First-principles data

1. Cd₅S₃Te₂ in Imm2, (100) surface, 4.3 Å film: PET-OMat-S (machine-learned potential) surface formation energy 0.20 J/m^2
2. Sc₅Ru₄In in P4/mmm, (101) surface, 9.4 Å film: r2SCAN surface formation energy 2.08 J/m^2
3. Cd4HgS3Se2 in Imm2, (010) surface, 10.5 Å film: LDA (remark: doubtful: it includes the strain energy of another functional's geometry) surface formation energy 0.51 J/m^2
4. RhPdBi₄ in P4/mmm, (101) surface, 15.4 Å film: PBEsol surface formation energy 0.69 J/m^2
5. TlSbO4 in Cmmm, (100) surface, 3.4 Å film: r2SCAN surface formation energy 2.17 J/m^2
6. NbInS₂ in P6̄m2, (112̄0) surface, 4.9 Å film: HSE12s (remark: doubtful: it includes the strain energy of another functional's geometry) surface formation energy 1.13 J/m^2
7. Li₂Ta₃N₅ in C2/m, (110) surface, 7.7 Å film: SG4 (remark: doubtful: it includes the strain energy of another functional's geometry) surface formation energy 1.50 J/m^2
8. RhNi3 in P63/mmc, (10-10) surface, 8.8 Å film: PBEsol surface formation energy 2.38 J/m^2
9. LiGaO2 in I-42d, (110) surface, 7.9 Å film: PBEsol surface formation energy 1.32 J/m^2
10. SnTe₅ in P2/m, (100) surface, 5.5 Å film: PBEsol surface formation energy 0.29 J/m^2
11. Au₂Ag₇ in P6̄2m, (101̄0) surface, 6.9 Å film: r2SCAN surface formation energy 0.93 J/m^2
12. SrScCuSeTe2 in Cmcm, (110) surface, 11.9 Å film: HSE06 surface formation energy 0.47 J/m^2
13. Cd₆S₂Se₃Te in P31m, (101̄0) surface, 12.9 Å film: HSE06 surface formation energy 0.30 J/m^2
14. Cs₂RbMnO₄ in Imm2, (100) surface, 9.4 Å film: r2SCAN+rVV10 (remark: doubtful: it includes the strain energy of another functional's geometry) surface formation energy 0.45 J/m^2
15. gallium monoarsenide (GaAs) in P4₂/mnm, (100) surface, 10.4 Å film: r2SCAN surface formation energy 0.46 J/m^2; vs measured: GaAs (zinc-blende, F-43m): surface energy 0.86 J/m² ((110) face)
16. In2ZrTe3 in C2/m, (010) surface, 12.8 Å film: PBEsol surface formation energy 0.55 J/m^2
17. Cs2HgF6 in Fm-3m, (110) surface, 6.4 Å film: HSE06 (remark: doubtful: it includes the strain energy of another functional's geometry) surface formation energy -0.03 J/m^2
18. Ru₂Ni in Cmcm, (001) surface, 4.2 Å film: r2SCAN surface formation energy 2.50 J/m^2
19. La₂RhSn₄ in Amm2, (010) surface, 11.5 Å film: r2SCAN+SOC (remark: doubtful: it includes the strain energy of another functional's geometry) surface formation energy 1.12 J/m^2
20. Y₅PtAu₄ in P4/mmm, (101) surface, 3.5 Å film: HSE12s (remark: doubtful: it includes the strain energy of another functional's geometry) surface formation energy 1.37 J/m^2
21. KTl2Br3 in Immm, (010) surface, 6.5 Å film: PBEsol surface formation energy 0.09 J/m^2
22. BaCuAlSi₂ in I4̄m2, (100) surface, 4.3 Å film: optB86b-vdW (remark: doubtful: it includes the strain energy of another functional's geometry) surface formation energy 0.98 J/m^2
23. Co4Pt3Ni in Immm, (010) surface, 7.5 Å film: r2SCAN surface formation energy 2.26 J/m^2
24. Ga₂SSeTe in Cm, (010) surface, 9.7 Å film: SevenNet-0+D3(BJ) (machine-learned potential) surface formation energy 0.44 J/m^2
25. Hf₂Ni₂Zn₃ in C2/m, (100) surface, 12.3 Å film: optPBE-vdW (remark: doubtful: it includes the strain energy of another functional's geometry) surface formation energy 1.97 J/m^2
26. AuNiSb in F4̄3m, (110) surface, 4.2 Å film: HSE06 (remark: doubtful: it includes the strain energy of another functional's geometry) surface formation energy 0.93 J/m^2
27. Cd₂Hg₂SSe₃ in P3m1, (112̄0) surface, 4.3 Å film: r2SCAN surface formation energy 0.22 J/m^2
28. CaPd₂Sn in Pmmn, (100) surface, 11.4 Å film: r2SCAN surface formation energy 1.01 J/m^2
29. Ru₂RhCoAl₄ in R3m, (112̄0) surface, 6.2 Å film: LDA (remark: doubtful: it includes the strain energy of another functional's geometry) surface formation energy 2.61 J/m^2
30. CaNi₄Sn₆ in I4̄2m, (001) surface, 14.0 Å film: r2SCAN surface formation energy 0.44 J/m^2
31. YScMn₂CSi₂ in Cm, (010) surface, 9.2 Å film: r2SCAN surface formation energy 1.98 J/m^2
32. IrPtSn₄ in P4/mmm, (101) surface, 7.4 Å film: PBEsol surface formation energy 0.75 J/m^2